Simulation summary

## La2CuInS5 (Pnma)
hybrid DFT (HSE06) results
calculated bandgap energy: 1.8 eV

## O5PRbTe (P-1, no. 2)
hybrid DFT (HSE06) results
calculated bandgap energy: 5.3 eV

## C12H24AgI3S6 (C2/m)
hybrid DFT (HSE06) results
calculated bandgap energy: 2.0 eV

## Cu2RhZn6 (C2/m, no. 12)
DFT (r2SCAN) results
real permittivity ε′ at 633 nm: -6.8
absorptive part ε2 of the complex permittivity for 633 nm light: 20